Computed values

Calculations on Rh₃Ni₃Sc₂ [#47] with r2SCAN meta-GGA (remark: metallic, and in good metals electrons carry most of the heat) yield a B/G of 2.44, a longitudinal wave velocity of 5.57 km/s, a shear sound velocity of 2.87 km/s, an average speed of sound of 3.21 km/s, a ΘD of 399 K and a κph,min of 1.1 W/(m K). With r2SCAN meta-GGA, we obtain for Ta₂SrNa₂O₇ [#139] an effective hole mass parallel to the ab plane of 2.7 m0 and a m*h,∥c of 7.7 m0. Calculations on C₁₆H₁₈AuCl₂NO₂ [#2] with r2SCAN+rVV10 yield a convex hull distance ΔE_hull of 226 meV atom⁻¹, a cohesive energy of 4.71 eV per atom, a density of 2.15 g/cm³ and a ΔEf with SOC of -0.157 eV per atom. With r2SCAN shifted to the HSE06 gap, we obtain for ReFr₅O₆ [#12] a refractive index at 589 nm for light polarized at 6° to a of 2.13, a nb(589 nm) of 2.15 and a principal refractive index at 589 nm (axis nearly normal to the ab plane) of 2.19. Calculations on CeRb₂Cl₄F₂ [#12] with r2SCAN+rVV10 yield an effective hole mass 19° away from the [101] direction of 1.3 m0, an effective mass of holes in the b direction of 8.9 m0 and an effective hole mass 19° away from the [101̄] direction of 9.1 m0. Calculations on WTl₃O₇ [#63] with r2SCAN meta-GGA yield a W–O nearest-neighbor distance of 1.87 angstrom and a Tl–O nearest-neighbor distance of 2.22 angstrom. With r2SCAN meta-GGA, we obtain for MgO [R-3m] a calculated min. direct gap of 5.00 eV. Experiment gives MgO (rock-salt, Fm-3m) a band gap of 8.0 eV (approximate value). Calculations on K2SiS3 [C2/m] with r2SCAN+rVV10 yield a Si–S nearest-neighbor distance of 2.07 angstrom and a K–S nearest-neighbor distance of 3.11 angstrom. Calculations on RuCr₃Zr₂ [#63] with r2SCAN meta-GGA yield an average Bader volume per Zr atom of 15.1 Å³, an average Bader volume per Cr atom of 15.0 Å³ and an average Bader volume per Ru atom of 22.6 Å³. With r2SCAN+U, we obtain for MgVP2O7 [P21/c] an average Bader volume per Mg atom of 5.1 Å³, an average Bader volume per V atom of 10.8 Å³, an average Bader volume per P atom of 2.7 Å³ and an average Bader volume per O atom of 14.6 Å³. Calculations on PdSe2 [Cmce] with r2SCAN+rVV10 yield an unscreened intraband plasma energy of 2.73 eV, a minimum unscreened plasma energy over polarizations of 2.02 eV, a lowest plasmon frequency of 5.44 eV, a plasmonic quality factor −ε1/ε2 at 633 nm of 0.10, an αs (opaque sample) of 41 % and a T_lum (film thickness 10 nm) of 19 %. Calculations on C8H4N8Tl2 [C2/c] with r2SCAN+rVV10 yield a Tl 6s PDOS per atom integrated over occupied states of 1.9, an occupied Tl 6s band center relative to the valence band maximum of -3.10 eV, a Tl 6p PDOS per atom integrated over occupied states of 0.6, an occupied Tl 6p band center relative to the valence band maximum of -3.67 eV, a C 2p PDOS per atom integrated over occupied states of 2.8 and an occupied C 2p band center relative to the valence band maximum of -5.00 eV. With r2SCAN+U, we obtain for Ba4Sn3VO12 [I4/mmm] an electron effective mass in the ab plane of 13 m0 and an electron effective mass along [001] of 6.2 m0. With r2SCAN meta-GGA, we obtain for Ir₃Te₄S₂ [#12] a rigidity modulus of 59.1 GPa, a Young's modulus of 149 GPa, a Poisson's ratio ν of 0.26, a density of 9.82 g/cm³, a bulk modulus B of 102 GPa and a universal anisotropy index (5G_V/GR + KV/KR − 6) of 0.42. With r2SCAN+rVV10, we obtain for C13H14BClN4O4 [P-1] an average volume per atom of 9.7 Å3/atom. With r2SCAN meta-GGA, we obtain for Sn₂Ga₃PdCa₃ [#189] a DOS at EF with SOC of 0.30 per eV per atom. Calculations on GeIr2Se5 [P2/m] with r2SCAN+rVV10 yield a Ge–Se nearest-neighbor distance of 2.39 angstrom and an Ir–Se nearest-neighbor distance of 2.43 angstrom. With r2SCAN+rVV10, we obtain for C13H8N2OTe [C2] a DOS effective mass md* of the conduction band of 3.2 m0, an effective density of states in the conduction band at room temperature of 1.4e+20 cm⁻³, a splitting between the lowest and second-lowest conduction bands of 0.61 eV, a hole effective mass mp* of 5.5 m0, a density-of-states mass md* for holes of 6.2 m0 and an effective DOS Nv (T = 300 K) of 3.8e+20 cm⁻³. Calculations on BaMo₂O₁₄P₃ [#9] with r2SCAN+U yield an effective DOS Nv (T = 300 K) of 5.1e+19 cm⁻³, an energy separation to the next valence band of the same spin of 0.04 eV and an energy distance to the opposite-spin VBM of 1.27 eV. Calculations on AlPbCsTe₃ [#63] with r2SCAN+rVV10 yield a calculated minimum direct band gap with spin-orbit coupling of 0.91 eV. Calculations on Ga₂PtPd₂ [#36] with r2SCAN meta-GGA yield an average Bader volume per Pd atom of 16.3 Å³, an average Bader volume per Pt atom of 19.1 Å³ and an average Bader volume per Ga atom of 11.8 Å³. With r2SCAN meta-GGA, we obtain for Ba3Zn10In [Immm] an imaginary part of the dielectric constant due to interband transitions at 3 eV of 9.5 and an imaginary part of the dielectric constant due to interband transitions at 5 eV of 3.6. With r2SCAN meta-GGA, we obtain for ScHfCu2Sn2 [P3m1] a DOS at EF with SOC of 0.38 per eV per atom. With r2SCAN meta-GGA, we obtain for Al₅Ni₂Ti₄ [#10] a Ti 3d partial density of states at the Fermi level per eV per Ti atom of 0.87, a Ni 3d partial density of states at the Fermi level per eV per Ni atom of 0.42 and an Al 3p partial density of states at the Fermi level per eV per Al atom of 0.17. Calculations on VTa₂C₂ [#166] with r2SCAN meta-GGA yield a σ_abs/V for a small spherical nanoparticle in water at λ = 400–700 nm of 11 μm²/μm³ and a σ_abs/V for a small spherical nanoparticle in water at λ = 700–1350 nm of 5.6 μm²/μm³. Calculations on LuLaS₃ [#63] with r2SCAN meta-GGA yield a La 5d PDOS per atom integrated over occupied states of 1.7, a La 4f PDOS per atom integrated over occupied states of 0.2, an occupied La 4f band center relative to the valence band maximum of -1.74 eV, a Lu 5d PDOS per atom integrated over occupied states of 1.9, a Lu 4f PDOS per atom integrated over occupied states of 14 and an occupied Lu 4f band center relative to the valence band maximum of -4.09 eV. With r2SCAN meta-GGA, we obtain for AuRuNb₂ [#139] a density of states at the Fermi level of 0.76 per eV per atom. Calculations on AgBa [#221] with r2SCAN meta-GGA yield a real relative permittivity (n² − k²) at 633 nm of 3.8 and an optical dielectric constant (imaginary part, 633 nm) of 4.5. Calculations on Au₄Mg₄Ba₃ [#71] with r2SCAN meta-GGA yield a Mg–Au nearest-neighbor distance of 2.84 angstrom and a Ba–Au nearest-neighbor distance of 3.28 angstrom. With r2SCAN+rVV10, we obtain for NbS₂ (niobium disulfide) [#187] an average volume per atom of 21.5 Å3/atom. Calculations on Bi₂Pt₂Pd [#166] with r2SCAN meta-GGA yield a lightness in the CIE L*a*b* color space of 84, a CIE a* of 0.00, a b* (CIELAB color) of 8 and a CIE 1976 a,b chroma of 8. With r2SCAN shifted to the HSE06 gap, we obtain for In₄GeS₄ [#205] an α_direct at λ = 589 nm of 2.3 per μm and a limiting efficiency of a 0.5-micrometre-thick solar cell based on the direct absorption spectrum of 21.4 %.